{"compound": "SrPtZn", "space_group": "P4/nmm", "method": "r2SCAN meta-GGA", "c-axis resistivity–mean free path product [10⁻¹⁶ Ω m²]": 75.55}
{"compound": "calcium metaniobate", "space_group": "C2/m", "method": "r2SCAN meta-GGA", "εs": 15.0, "experimental value": "CaNb2O6 (Pbcn): static permittivity 22.8 (298 K, component 11, at 5-500 kHz)"}
{"compound": "ordered V3Mo1.5W0.5", "space_group": "Amm2", "method": "r2SCAN meta-GGA", "ρ_calc [g/cm^3]": 9.144, "nearest-neighbor distance averaged over all atoms [angstrom]": 2.625, "unit-cell parameter a [angstrom]": 4.310, "b-axis length [angstrom]": 4.328, "unit-cell parameter c [angstrom]": 15.13, "average bond length from W to its 8 closest atoms [angstrom]": 2.640}
{"compound": "TiNb3CN3", "space_group": "Pm-3m", "method": "SevenNet-l3i5 (machine-learned potential)", "VRH shear modulus G [GPa]": 105.2, "Young's modulus E in the Hill approximation [GPa]": 282.6, "elastic tensor component C11 [GPa]": 527.6, "elastic tensor component C12 [GPa]": 185.3, "elastic tensor component C44 [GPa]": 75.16, "ν (Hill average)": 0.343}